Simulation summary

DFT (r2SCAN) gives the (001) surface of Mg2ZnO3 (P4/nmm) (12.7 Å film) a VBM depth below vacuum of 5.07 eV.
mTASK predicts that a (001)-oriented K₂TlBr₃ surface (Immm, orthorhombic) (slab thickness = 13.9 Å) has a VBM depth below vacuum of 5.28 eV.
DFT (r2SCAN) gives the (11-20) surface of KMnVF6 (P312) (10.9 Å film) a VBM depth below vacuum of 5.30 eV.
hybrid DFT (HSE06) gives the (010) surface of Ga2Al2AsSb3 (Cm) (6.4 Å film) a VBM depth below vacuum of 5.24 eV.
mBEEF gives a two-dimensional (2D) nanosheet of SbSe₂ a VBM depth below vacuum of 5.46 eV.
hybrid DFT (HSE06) predicts that the (110) surface of Ca3PbH2 (Cmcm) (13.9 Å film) has a VBM depth below vacuum of 3.11 eV.
DFT (PBEsol) predicts that a (001)-oriented K₂Ag₂GeS₄ surface (Fddd, orthorhombic) (slab thickness = 5.2 Å) has a VBM depth below vacuum of 5.12 eV.
AM05 gives a (101̄1)-oriented Li₂CaAg₂P₂ surface (R3̄m, rhombohedral) (slab thickness = 10.9 Å) a VBM depth below vacuum of 3.32 eV.
DFT (PBEsol) gives a (010)-oriented Cu₂HgGeSTe₃ surface (Cm, monoclinic) (slab thickness = 12.7 Å) a VBM depth below vacuum of 5.02 eV.
DFT (PBEsol) predicts that a (101̄1)-oriented RaSb₂O₆ surface (P3̄1m, trigonal) (slab thickness = 11.0 Å) (remark: doubtful: the cell isn't fully relaxed) has a VBM depth below vacuum of 6.75 eV.
r2SCAN+D3(BJ) predicts that a (100)-oriented MgCd₄Se₅ surface (I4̄, tetragonal) (slab thickness = 19.1 Å) has a VBM depth below vacuum of 5.79 eV.
PBEsol+D3(BJ) gives a (100)-oriented AgIBr₂ surface (C2/m, monoclinic) (slab thickness = 14.7 Å) a VBM depth below vacuum of 5.56 eV.